Q: What does DFT (PBE) give for trigonal CdHgSeTe in P3m1, No. 156?
A: The lowest q = 0 optical phonon frequency ν_opt (minus sign if imaginary) is 22.54 cm-1.

Task: estimate the GFN1-xTB (tight binding) result for rhombohedral ordered GaP0.5As0.5 in R3m, No. 160 (at the lattice parameters of In2PAs).
Answer: lowest q = 0 optical phonon frequency ν_opt (minus sign if imaginary) 65.95 cm-1

Q: What does rev-vdW-DF2 give for orthorhombic TaMoSn2S8 in Pmm2, No. 25 (remark: doubtful: it relaxed to a cell whose proportions differ from the given one's by over 8%)?
A: The lowest q = 0 optical phonon frequency ν_opt (minus sign if imaginary) is -41.23 cm-1.

Task: estimate the DFT (PBE) result for monoclinic Na4B2O5 in C2/c, No. 15 (+1% (100) biaxial strain).
Answer: lowest q = 0 optical phonon frequency ν_opt (minus sign if imaginary) 74.99 cm-1, average electronic part of the relative permittivity 2.429 and orientationally averaged refractive index in the long-wavelength limit 1.559